Ca3Cu5Ga6 (Pmmn)
functional: r2SCAN meta-GGA
mean Bader charge (Ca): 1.36 e
mean Bader charge (Cu): -0.51 e
mean Bader charge (Ga): -0.25 e

SrCd (Pm-3m)
functional: r2SCAN meta-GGA
mean Bader charge (Sr): 1.26 e
mean Bader charge (Cd): -1.26 e